Computed values

Task: estimate the r²SCAN+rVV10 result for a free-standing (011) film of 8 cation layers cut from polar orthorhombic (Pca21) Hf0.5Zr0.5O2 (polar axis c, Hf and Zr in alternate planes, with 1 H2O taken up on each face and 1 × (H⁺ taken off on the positive face and H⁺ added on the negative face) per 37 Å² cell) (remark: not checked against measurements).
Answer: mean Bader charge of the cations in cation layer 1 from the face the polarization points toward 2.62 e, mean Bader charge of the cations in cation layer 2 from the face the polarization points toward 2.65 e, mean Bader charge of the cations in cation layer 3 from the face the polarization points toward 2.66 e, mean Bader charge of the cations in cation layer 4 from the face the polarization points toward 2.67 e, mean Bader charge of the cations in cation layer 5 from the face the polarization points toward 2.67 e and mean Bader charge of the cations in cation layer 6 from the face the polarization points toward 2.67 e

Q: What does r²SCAN+rVV10 give for a (0001) slab in vacuum with 3 cation layers cleaved from bulk wurtzite ZnO (space group P6_3mc) (2×2 periodicity, ion pairs adsorbed at 2 per 36 Å², OH⁻ on the positive side and H⁺ on the negative side) (remark: not checked against measurements)?
A: The mean Bader charge of the cations in cation layer 1 from the face the polarization points toward is 1.29 e, the mean Bader charge of the cations in cation layer 2 from the face the polarization points toward is 1.27 e and the mean Bader charge of the cations in cation layer 3 from the face the polarization points toward is 1.26 e.

Task: estimate the r²SCAN+rVV10 result for a free-standing (001) film of 6 cation layers cut from polar orthorhombic (Pca21) HfO2 (polar axis c, with 1 H2O taken up on each face per 26 Å² cell, faces named by its polarization as cut) (remark: not checked against measurements; the film left that phase as it relaxed, and what it became depends on the search).
Answer: mean Bader charge of the cations in cation layer 1 from the face the polarization points toward 2.62 e, mean Bader charge of the cations in cation layer 2 from the face the polarization points toward 2.64 e, mean Bader charge of the cations in cation layer 3 from the face the polarization points toward 2.65 e, mean Bader charge of the cations in cation layer 4 from the face the polarization points toward 2.65 e, mean Bader charge of the cations in cation layer 5 from the face the polarization points toward 2.64 e and mean Bader charge of the cations in cation layer 6 from the face the polarization points toward 2.62 e

Task: estimate the r²SCAN+rVV10 result for a free-standing (0001) film of 8 cation layers cut from layered hexagonal (P63/mmc) AlN (orientation given in the axes of a 3.3 × 3.3 × 4.1 Å cell, both faces clean) (remark: not checked against measurements).
Answer: mean QTAIM charge of the cations in cation plane 1 from the surface (top and bottom averaged) 2.41 e, mean QTAIM charge of the cations in cation plane 2 from the surface (top and bottom averaged) 2.45 e, mean QTAIM charge of the cations in cation plane 3 from the surface (top and bottom averaged) 2.45 e and mean QTAIM charge of the cations in cation plane 4 from the surface (top and bottom averaged) 2.45 e

Task: estimate the r²SCAN+rVV10 result for a free-standing (001) slab of polar orthorhombic (Pca21) ZrO₂ with 6 cation layers (slab at -1.5% equibiaxial strain, polar axis along [001], coverage of 1 OH⁻ (positive face) and 1 H⁺ (negative face) per 26 Å²) (remark: not checked against measurements).
Answer: mean Bader charge of the cations in cation layer 1 from the face the polarization points toward 2.64 e, mean Bader charge of the cations in cation layer 2 from the face the polarization points toward 2.68 e, mean Bader charge of the cations in cation layer 3 from the face the polarization points toward 2.68 e, mean Bader charge of the cations in cation layer 4 from the face the polarization points toward 2.68 e, mean Bader charge of the cations in cation layer 5 from the face the polarization points toward 2.68 e and mean Bader charge of the cations in cation layer 6 from the face the polarization points toward 2.63 e

Task: estimate the r²SCAN+rVV10 result for a substrate-free ultrathin film of anatase-type TiO₂ (parent space group I41/amd, (110) orientation, 12 cation layers) (1 H₂O(ads) per side per cell, cell area 25 Å²) (remark: not checked against measurements).
Answer: mean QTAIM charge of the cations in cation plane 1 from the surface (top and bottom averaged) 2.31 e, mean QTAIM charge of the cations in cation plane 2 from the surface (top and bottom averaged) 2.33 e, mean QTAIM charge of the cations in cation plane 3 from the surface (top and bottom averaged) 2.36 e, mean QTAIM charge of the cations in cation plane 4 from the surface (top and bottom averaged) 2.35 e, mean QTAIM charge of the cations in cation plane 5 from the surface (top and bottom averaged) 2.36 e and mean QTAIM charge of the cations in cation plane 6 from the surface (top and bottom averaged) 2.36 e

Q: What does r²SCAN+rVV10 give for a freestanding (100)-oriented film of rocksalt MgO (Fm-3m, 8 cation layers thick) (2×2 cell, with 2 × (O replaced by 2 F) on each face per 35 Å² cell) (remark: not checked against measurements)?
A: The mean QTAIM charge of the cations in cation plane 1 from the surface (top and bottom averaged) is 1.67 e, the mean QTAIM charge of the cations in cation plane 2 from the surface (top and bottom averaged) is 1.68 e, the mean QTAIM charge of the cations in cation plane 3 from the surface (top and bottom averaged) is 1.67 e and the mean QTAIM charge of the cations in cation plane 4 from the surface (top and bottom averaged) is 1.67 e.

Q: What does r²SCAN+rVV10 give for a free-standing (10-10) film of 4 cation layers cut from wurtzite (P63mc) GaN (bare) (remark: not checked against measurements)?
A: The mean QTAIM charge of the cations in cation plane 1 from the surface (top and bottom averaged) is 1.57 e and the mean QTAIM charge of the cations in cation plane 2 from the surface (top and bottom averaged) is 1.61 e.

Task: estimate the r²SCAN+rVV10 result for a free-standing (101̄0)-cut membrane of corundum-structured Al₂O₃ (R3̄c) comprising 12 cationic layers (Miller indices referred to a 4.8 × 4.8 × 13.0 Å cell, 3 HCl adsorbed per 62 Å² surface cell on each side) (remark: not checked against measurements).
Answer: mean QTAIM charge of the cations in cation plane 1 from the surface (top and bottom averaged) 2.48 e, mean QTAIM charge of the cations in cation plane 2 from the surface (top and bottom averaged) 2.52 e, mean QTAIM charge of the cations in cation plane 3 from the surface (top and bottom averaged) 2.52 e, mean QTAIM charge of the cations in cation plane 4 from the surface (top and bottom averaged) 2.52 e, mean QTAIM charge of the cations in cation plane 5 from the surface (top and bottom averaged) 2.52 e and mean QTAIM charge of the cations in cation plane 6 from the surface (top and bottom averaged) 2.52 e

Q: What does r²SCAN+rVV10 give for a free-standing (110) film of 8 cation layers cut from cubic (fluorite, Fm-3m) CeO2 (with 1 × (O replaced by 2 F) on each face per 42 Å² cell) (remark: not checked against measurements)?
A: The mean QTAIM charge of the cations in cation plane 1 from the surface (top and bottom averaged) is 2.40 e, the mean QTAIM charge of the cations in cation plane 2 from the surface (top and bottom averaged) is 2.39 e, the mean QTAIM charge of the cations in cation plane 3 from the surface (top and bottom averaged) is 2.39 e and the mean QTAIM charge of the cations in cation plane 4 from the surface (top and bottom averaged) is 2.38 e.